{"compound": "Cl at the Σ = 5 (310)[001] symmetric tilt grain boundary in bcc W", "system": "substitutional (W replaced), solute loading 6.3 atoms per nm²", "method": "PBEsol + SOC + Landauer transport", "remark": "the same calculation in r2SCAN missed its lab check on pure metals' clean boundaries; the solute changed the boundary's structure; may not be converged", "ΔγGB (specific resistance change from the clean GB) [fΩ m²]": 1.05, "Sharvin-corrected specific resistance [fΩ m²]": 2.29, "average electron reflection coefficient [%]": 64.9, "conductance per area from the Landauer formula [×10¹⁵ S/m²]": 0.2833}
{"compound": "fcc Rh Σ9 (221)[1-10] symmetrical tilt grain boundary containing Sn", "system": "substitutional (Rh replaced), solute loading 2.31 atoms per nm²", "method": "r2SCAN + Landauer transport", "remark": "this method missed its lab check on pure metals' clean boundaries; may not be converged", "ΔγGB (specific resistance change from the clean GB) [fΩ m²]": 0.108, "Sharvin-corrected specific resistance [fΩ m²]": 0.512, "average electron reflection coefficient [%]": 53.6, "conductance per area from the Landauer formula [×10¹⁵ S/m²]": 1.046}